Calculated properties

1. ordered Rb0.25K0.25Na0.5Te (P-6m2): an independent-particle absorption spectrum (r2SCAN, shifted to HSE06's gap) photon energy at which absorption reaches 1 per μm 3.27 eV, electronic permittivity by independent particles 4.45, spread of the onset of absorption between polarisations 0.70 eV, calculated height of the onset of absorption above the band gap 2.45 eV
2. CuHgSeBr (Pmma): r2SCAN+D4 holes' least distance to the next band, among the states near their edge 0.00 eV, hole mass in the lightest direction 0.92 mₑ, hole mass in the heaviest direction 28.52 mₑ, holes' distance to the next band at their edge 0.15 eV, mean hole mass within the layers 1.46 mₑ
3. Na5PbSb (sodium lead antimonide) (R3m): r2SCAN meta-GGA volume 27.4 Å³ per atom
4. NaTlS2 (sodium thallium sulfide) (R-3m): r2SCAN meta-GGA net magnetic moment 0.00 μB per atom
5. LiAlP2S6 (Fdd2), temperature: 300: r2SCAN meta-GGA lattice thermal conductivity in its best direction at 300 K by the Boltzmann equation in r2SCAN 1.56 W/(m K), mean lattice thermal conductivity with one isotope of each element at 300 K by the Boltzmann equation in r2SCAN 1.19 W/(m K), share of the heat-carrying phonons' scattering that is by four-phonon collisions at 300 K by the Boltzmann equation in r2SCAN 14 %, free path beyond which half of the heat is carried at 300 K by the Boltzmann equation in r2SCAN 8.5 nm
6. TiRu3B (titanium ruthenium boride) (Pm-3m): r2SCAN meta-GGA depth of absorption at 30.4 nm by TDDFT 10.9 nm, depth of absorption at 58.4 nm by TDDFT 5.7 nm, reflectance at 30.4 nm by TDDFT 1.26 %, reflectance at 58.4 nm by TDDFT 26.1 %
7. BaRh2B2 (barium rhodium boride) (I4/mmm): r2SCAN meta-GGA calculated band gap 0.00 eV
8. Sb2(AsO4)(PO4) (P-1): r2SCAN meta-GGA density-of-states mass of the electrons 2.46 mₑ, electron mass in the lightest direction 0.98 mₑ, electron mass in the heaviest direction 4.94 mₑ, electrons' distance to the next band at their edge 0.20 eV, density-of-states mass of the holes 1.91 mₑ, hole mass in the lightest direction 0.69 mₑ
9. Ag3AsI6 (P-3): HSE06 hybrid DFT calculated band gap 2.30 eV
10. NaBi (P4/mmm): r2SCAN meta-GGA volume 28.2 Å³ per atom
11. Zr2Zn intermetallic (I4/mmm): r2SCAN+rVV10 volume 20.2 Å³ per atom
12. ZnPt(CN)4 (P42/mcm): r2SCAN meta-GGA formation energy 0.09 eV per atom